Calculated properties

PBE0 run on HfSi2O6 (space group C2) finished: calculated VBM–CBM gap = 7.68 eV
WC run on chalcopyrite copper gallium telluride finished: calculated minimum direct band gap = 0.245 eV; vs observed: band gap = 1.23 eV (chalcopyrite)